| crystal | space group | case | method | remark | result |
|---|---|---|---|---|---|
| ordered Cd$_{0.5}$Zn$_{0.5}$Te | P3m1 | -3% (0001) biaxial strain | PET-OMAD-S (machine-learned potential) | - | lowest q = 0 optical phonon frequency ν$_{opt}$ (minus sign if imaginary) 31.84 1/cm |
| Ti2V2Si3Ge | Pm | +1% uniaxial strain along [010] | DFT (r2SCAN) | - | a 4.900 Å; b-axis lattice constant 3.677 Å; lattice constant c 6.325 Å; density 5.167 g/cc; nearest-neighbor distance averaged over all atoms 2.466 Å; shortest Si nearest-neighbour distance 2.367 Å |
| In$_3$Au$_2$Pd | P3m1 | - | DFT (PBEsol) | doubtful | density of states N(E) averaged over approximately E$_F$ ± 0.2 eV 0.310 states/eV per atom |
| ordered Sc$_{0.5}$Al$_{0.5}$N | Cm | -1.5% (010) biaxial strain | DFT (r2SCAN) | doubtful | electron effective mass m* 1.24 m0 |